First-principles data

DFT (PBEsol) gives a substitutional cadmium impurity at the aluminum site (site 4 of 5) in Al₅CuTi₄ (P3m1, #156) (substitution level 1/20) a substitution energy E_sub of 0.8 eV.
DFT (PBEsol) gives a substitutional vanadium impurity at the hafnium site in HfY₂CaAs₄ (P2/m, #10) (substitution level 1/4) a substitution energy E_sub of 2.6 eV.